Q: What does r2SCAN meta-GGA give for CsVAs2Te7 [C2]?
A: The magnetic moment is 0.2 μB per atom.

Task: estimate the r2SCAN meta-GGA result for SbFeO2F2 [C2/c] (at 8 GPa).
Answer: magnetic moment 0.0 μB per atom

Task: estimate the DFT (PBEsol) result for VSe [Cmcm] (at 8 GPa).
Answer: magnetic moment 0.0 μB per atom

Q: What does r2SCAN meta-GGA give for Ni3Al2O6 [Pnnm]?
A: The magnetic moment is 0.0 μB per atom.

Q: What does LAK give for CoCuAl2 [P4/mmm]?
A: The magnetic moment is 0.2 μB per atom.

Q: What does DFT (PBE) give for CrAl3 [Pm-3m] (on the lattice of CrIr3)?
A: The magnetic moment is 0.6 μB per atom.

Q: What does DFT (PBE) give for FeNi3B2 [Fmm2]?
A: The magnetic moment is 0.3 μB per atom.

Q: What does r2SCAN meta-GGA give for CrZn3Fe8O16 [C222]?
A: The magnetic moment is 1.3 μB per atom.

Task: estimate the HSEsol result for a sheet of MnTiCl6 (+2.4% biaxial strain in its plane).
Answer: magnetic moment 0.6 μB per atom

Q: What does DFT-LDA give for EuAgO2 [R-3m]?
A: The magnetic moment is 1.5 μB per atom.

Task: estimate the DFT (PBEsol) result for Ta4Mo2RuCo [R-3m] (-1% biaxial strain in the (0001) plane).
Answer: magnetic moment 0.1 μB per atom

Task: estimate the DFT (PBEsol) result for Ti6CoCu [P-6m2].
Answer: magnetic moment 0.0 μB per atom